Calculated properties

Task: estimate the HSE result for ReBO4 in I41/amd.
Answer: computed band gap 1.08 eV